orthorhombic PdAuAgIn (space group Pmmm) by r²SCAN → density 12.53 g/cm³, mean distance to the nearest neighbour 2.851 Å, lattice constant c 4.298 Å, mean distance from the Ag site to its 12 nearest neighbours 2.914 Å
orthorhombic Mg₃ZnO₄ (space group Cmmm) by HSE06+BSE → refractive index at 589 nm with excitons 1.914
tetragonal CsHI₂ (space group I4/mcm) by HSE (remark: doubtful) → electron effective mass 0.65 electron masses
orthorhombic Ba₄ZnCd₃Sn₄ (space group Imm2) by GGA-PBEsol → bulk modulus 36 GPa
Y6InBiO2 (space group Fm-3m), +1% uniaxial strain along [110] by GGA-PBEsol → density of states within about 0.2 eV of the Fermi level 0.892 states/eV per atom, energy relative to the unstrained cell 0.590 meV/atom, uniaxial stress, positive in tension 0.857 GPa
monoclinic SbS₂ (space group C2/m), under biaxial strain of +0.5% in the (001) plane by r2SCAN+D3(BJ) → energy relative to the unstrained cell 0.335 meV/atom, mean in-plane stress, positive in tension 0.460 GPa
rhombohedral NaBiHf₂O₆ (space group R3), uniaxially strained by +3% along [11-20] by r2SCANh → computed band gap 4.39 eV
IrCu (space group R-3m) by BEEF-vdW → density of states within about 0.2 eV of the Fermi level 1.258 states/eV per atom, mean Fermi velocity 3.420 10⁵ m/s, Drude plasma energy (mean over directions) 6.677 eV, Drude plasma energy (in the basal plane) 7.382 eV, Drude plasma energy (along c) 4.975 eV, resistivity times mean free path, ρλ (mean over directions) 5.695 10⁻¹⁶ Ω m²
cubic TiSiO₄ (space group F-43m) by HSE → volume 20.3 Å³ per atom
trigonal YSc₂S₃ (space group P-3m1) by PET-OMat-S (machine-learned potential) → bulk modulus 96 GPa
CuPt-type Ga₂AsSb, under biaxial strain of +1.5% in the (0001) plane by PET-MAD-S 1.6 (machine-learned potential) → energy relative to the unstrained cell 4.401 meV/atom, mean in-plane stress, positive in tension 1.779 GPa
tetragonal Ba₂AgAsO₆ (space group I4/m) by r²SCAN (remark: without LO-TO splitting) → highest zone-center phonon 665 cm⁻¹
orthorhombic ScIn₂S₄ (space group Imma) by GGA-PBEsol → elastic Debye temperature 232.8 K
cubic Hg₇Sn (space group Fm-3m) by r²SCAN → computed band gap 0.00 eV
rhombohedral CdZn₄SSe₄ (space group R3m) by GGA-PBEsol → formation energy -0.65 eV per atom
rhombohedral AuScS₂ (space group R-3m) by PET-OMAD-S (machine-learned potential) → elastic constant C44 6.34 GPa, Poisson's ratio (Hill average) 0.384
monoclinic HfSiC₂ (space group Cm) by AM05 (remark: doubtful: it includes the strain energy of another functional's geometry) → formation energy -0.05 eV per atom
orthorhombic YAu (space group Cmcm) by HSE12 → computed band gap 0.00 eV
monoclinic Cu₂Ga₂S₃Se (space group Cm) by rVV10 → lowest optical phonon at the zone centre (negative if imaginary) -30.75 cm⁻¹
orthorhombic Sr₂OI₂ (space group Ibam), under biaxial strain of -1% in the (100) plane by r2SCAN+D4 → energy relative to the unstrained cell 0.838 meV/atom, mean in-plane stress, positive in tension -0.424 GPa
tetragonal Cs₅AuO₂Se (space group P4/mmm) by GGA-PBEsol → elastic constant C33 52.66 GPa, elastic constant C44 5.09 GPa, Poisson's ratio (Hill average) 0.332, longitudinal speed of sound in a polycrystal 2.577 km/s, transverse speed of sound in a polycrystal 1.292 km/s, elastic Debye temperature 130.3 K
cubic BaFeO₃, +2.4% (111) biaxial strain, out-of-plane dimension fixed by r²SCAN (remark: without LO-TO splitting) → highest zone-center phonon 425 cm⁻¹
orthorhombic CsLiCu₂Br₄ (space group I222), uniaxially strained by +0.5% along [100] by GGA-PBEsol → lowest optical phonon at the zone centre (negative if imaginary) 15.32 cm⁻¹, mean electronic relative permittivity 3.347, long-wavelength refractive index (mean over directions) 1.829
rhombohedral LiLuC₂O₆ (space group R-3) by GGA-PBEsol → static dielectric constant 11.7
GaN (space group R3m), +0.8% biaxial strain in the (0001) plane by GGA-PBEsol → lowest optical phonon at the zone centre (negative if imaginary) 87.46 cm⁻¹, mean electronic relative permittivity 6.050, long-wavelength refractive index (mean over directions) 2.460, birefringence (extraordinary less ordinary index) 0.001; vs lab value: unstrained GaN (P63mc): electronic permittivity 5.3; unstrained GaN (wurtzite, P63mc): refractive index 2.5 (298 K, near band gap energy)
monoclinic F (space group C2/m), pressure: 4.5 GPa by r2SCAN+rVV10 → volume 10.6 Å³ per atom
MoCoAl2 (space group P4/mmm) by HSE (remark: not the ground state; doubtful) → volume 13.3 Å³ per atom
monoclinic MgZn₄SeS₂Te₂ (space group Cm) by r2SCAN+D3(BJ) (remark: doubtful: it includes the strain energy of another functional's geometry) → energy of mixing from MgZn4Se3Te2 and MgZn4S3Te2 in the Cm structure -5.918 meV/atom
orthorhombic ZrPd₃Au₂ (space group Cmmm), under biaxial strain of -1% in the (001) plane by MACE-MPA-0 (machine-learned potential) (remark: without LO-TO splitting) → highest zone-center phonon 185 cm⁻¹
orthorhombic ScSbS₂F₂ (space group Pmn2₁) by HSE06+D3(BJ) → electron effective mass 1.08 electron masses
hexagonal LiICl₂ (space group P6₃/mmc) by r2SCAN+D4 → electron effective mass 0.55 electron masses
orthorhombic GaOCl (space group Pmmn) by r2SCAN+D3(BJ) → lattice constant a 3.245 Å, lattice constant b 3.727 Å, lattice constant c 7.900 Å, density 4.211 g/cm³, mean distance to the nearest neighbour 2.066 Å, mean distance from Ga to its 6 nearest neighbours 2.113 Å